Within r2SCAN, the (110) surface plane of Ta₄GaSe₈ (No. 216) (terminated by 2 Se, with Ta beneath) is found to have a surface energy of 0.60 J m-2.

CrMnS₄ (No. 10) was studied in r2SCAN+rVV10, where its net magnetisation M of the isolated layer equals 5.15 μB per formula unit, its monolayer thickness between outermost atomic centers equals 2.74 Å, its interlayer d-spacing of the bulk equals 5.63 Å and its min. interlayer contact length equals 3.52 Å.